Simulation summary

At the r2SCAN+rVV10 level, a fcc Co(111)/MoP(10-11) stack shows a W_sep of 4.13 J m-2, a shortest interatomic distance across the interface of 2.32 angstrom and a junction contact potential of 0.88 eV.
At the r2SCAN+rVV10 level, Fm-3m LaTe(100) on P6/mmm TaB2(10-12) shows a W_sep of 2.10 J m-2, a shortest interatomic distance across the interface of 2.94 angstrom and a junction contact potential of -1.00 eV.
According to r2SCAN+rVV10, a SrBi2O4(100)/Y3GaO6(110) stack has a W_sep of 0.54 J m-2, a shortest interatomic distance across the interface of 2.44 angstrom and a dipole-induced potential shift at the interface of -0.45 eV.
At the r2SCAN+rVV10 level, a LiTa3O8(110)/Cs2PbCl6(110) stack shows a W_sep of 0.28 J m-2, a shortest interatomic distance across the interface of 2.44 angstrom and a dipole-induced potential shift at the interface of 0.90 eV.
According to r2SCAN+rVV10, an InGaSb2(100) [zincblende (110)]/GaSb(110) stack has a W_sep of 1.31 J m-2, a shortest interatomic distance across the interface of 2.63 angstrom and a dipole-induced energy shift at the interface of 0.02 eV.
According to r2SCAN+rVV10, a Pt(111)/Ru2Si(100) stack has a W_sep of 4.50 J m-2, a shortest interatomic distance across the interface of 2.32 angstrom and a junction contact potential of 1.01 eV.
According to r2SCAN+rVV10, an Er2O2Se(01-11)/La2SiO5(10-1) stack has a W_sep of 0.99 J m-2, a shortest interatomic distance across the interface of 2.19 angstrom and a dipole-induced potential shift at the interface of 0.43 eV.
At the r2SCAN+rVV10 level, a HfTe3(001)/BaZrO3(100) stack (remark: this method failed a lab check: work of separation) shows a W_sep of 0.45 J m-2.
According to r2SCAN+rVV10, a Ba2PCl(10-14)/PdS(001) stack has a W_sep of 1.42 J m-2, a shortest interatomic distance across the interface of 2.24 angstrom and a dipole-induced potential shift at the interface of -2.14 eV.
According to r2SCAN+rVV10, Pd(111) on ZrSi(210) (FeB structure) (remark: this method failed its lab check) has a W_sep of 3.87 J m-2, a work of adhesion (capped at twice the metal surface energy) of 3.78 J m-2 and a Young contact angle θY of 0 degrees.
According to r2SCAN+rVV10, a SnF4(001)/Cu2CdGeTe4(001) stack has a W_sep of 0.27 J m-2, a shortest interatomic distance across the interface of 2.28 angstrom and a dipole-induced potential shift at the interface of 1.95 eV.
According to r2SCAN+rVV10, a Nb3Sn(100)/YbIn(100) stack has a W_sep of 2.92 J m-2, a shortest interatomic distance across the interface of 2.82 angstrom and a junction contact potential of -0.40 eV.